Calculated properties

Ru3Be on amorphous SiO2 by r2SCAN with HSE06 band edges (remark: a learned potential made the glass; doubtful) -> hole Schottky barrier 4.851 eV
amorphous Si0.7Hf0.3O2/GaN by r2SCAN with hybrid band edges (remark: a learned potential made the glass) -> VBM of GaN relative to Si0.7Hf0.3O2 2.071 eV
crystalline Ru3Mo/amorphous Al2O3 gate stack, with 2 interfacial O atoms per nm² by r2SCAN with HSE06 band edges (remark: a learned potential made the glass; doubtful) -> hole Schottky barrier 3.895 eV
crystalline MoNbC2/amorphous HfO2 gate stack, with 4.5 interfacial O atoms per nm² by r2SCAN with HSE06 band edges (remark: a learned potential made the glass; doubtful) -> hole Schottky barrier 3.728 eV